First-principles data

[LC-ωPBE-D3(BJ)/SMD//B3LYP-D4] aqueous cleavage of the Si-H bond of Si-H on the dimer of a nine-atom cage cut from Si(100) and capped with H (a cluster model of silicon) by F⁻, associative pathway, 3 additional explicit waters, etchant concentration 1 mol/L (remark: this method missed its lab check; the change with temperature is unreliable): log10 of the per-bond transition state theory rate in s⁻¹ at 80 °C in 1 M etchant = -10.5
[ωB97M-V/C-PCM//B3LYP-D4] cleavage of the Si-H bond of SiH2(GeH3)-H (a cluster model of SiGe) by OH⁻ with N(CH3)4⁺ in aqueous solution, associative mechanism, 3 additional explicit waters, preformed etchant complex at 1 mol/L (remark: this method missed its lab check; the change with temperature is unreliable): log10 k (Eyring, per bond, k in s⁻¹, 80 °C, 1 M preassociated etchant) = 2.8
[r2SCAN-D4/SMD//B3LYP-D4] cleavage of the Si-H bond of SiH(GeH3)2-H (a cluster model of SiGe) by F⁻ with NH4⁺ in aqueous solution, associative mechanism, 3 additional explicit waters, preformed etchant complex at 1 mol/L (remark: this method missed its lab check; the change with temperature is unreliable): log10 k (Eyring, per bond, k in s⁻¹, 80 °C, 1 M preassociated etchant) = -1.3
[r2SCAN-D4/SMD//B3LYP-D4] aqueous oxidation of the Ge-H bond of Ge(GeH3)3-H (a cluster model of germanium) by H2O2 with F⁻, 3 additional explicit water molecules, 1 M preassociated etchant, single-step oxidation (remark: this method missed its lab check; the change with temperature is unreliable; B3LYP-D4 and ωB97M-V disagree, so the saddle may be misplaced; ωB97M-V's barriers for Ge and SiGe are far above those from measured etch rates): log10 k (Eyring, per bond, k in s⁻¹, 80 °C, 1 M preassociated etchant) = -1.4